Simulation summary

Calculations on CsY2TlTe4 (cesium yttrium thallium telluride) in No. 187 ((0001) in-plane biaxial strain of +2.4%, no out-of-plane cell relaxation) with HSE12 yield a calculated Eg (direct) of 2.883 eV.
Calculations on W2MoSe6 (tungsten molybdenum selenide) in No. 187 (at 1 gigapascals) with r2SCAN+D3(BJ) yield a CBM effective mass of 0.56 mₑ.
With r2SCAN+D3(BJ), we obtain for C2Cl4N3P in No. 63 (remark: doubtful) a CBM effective mass of 4.40 mₑ.
With DFT-r2SCAN, we obtain for intermetallic Sc3Pd2Al3Ga in No. 174 a V/N of 17.7 Å³ per atom.
With MACE-MPA-0 (machine-learned potential), we obtain for CaZnO2 (calcium zinc oxide) in No. 59 an enthalpy of formation of -2.24 eV per atom.
Calculations on Bi2RuTiO6 (bismuth ruthenium titanium oxide) in No. 12 with DFT-PBEsol yield an electronic DOS in a window of about ±0.2 eV centered on the Fermi energy of 0.387 states/eV per atom.
With rVV10, we obtain for intermetallic ZnNi5 in No. 65 a lowest zone-center optical phonon frequency (negative if imaginary) of 160.8 1/cm.
With RPA@r2SCAN, we obtain for InB2N2As in No. 42 an enthalpy of formation of -0.17 eV per atom.
As measured, unstrained ZnTe (zincblende, F-43m) has a hole mass of 0.65 m_e. With DFT-PBEsol, we obtain for ZnTe in P6422 (-2% biaxial strain in the (10-10) plane) an orientationally averaged effective hole mass (harmonic average) of 0.099 mₑ, a strain-induced change in total energy of 7.742 meV atom⁻¹ and an average in-plane stress (tensile positive) of -2.228 GPa.
Calculations on PdO2F in C2221 (+3% biaxial strain in the (010) plane, other dimensions held) with DFT-r2SCAN yield an electronic DOS in a window of about ±0.2 eV centered on the Fermi energy of 0.515 states/eV per atom, a strain-induced change in total energy of 10.30 meV atom⁻¹ and an average in-plane stress (tensile positive) of 4.074 GPa.
With DFT-PBEsol, we obtain for CsTlF2 in Amm2 a calculated Eg (direct) of 3.030 eV.
Calculations on Sb3As5O14 in No. 2 with DFT-PBEsol yield a ρ of 5.323 g/cm3, an avg. NN distance rNN of 1.874 Å, an a-axis length of 6.555 Å, a unit cell dimension b of 7.079 Å, a lattice parameter c of 7.194 Å and a mean radius of the first coordination shell around the arsenic site of 2.265 Å.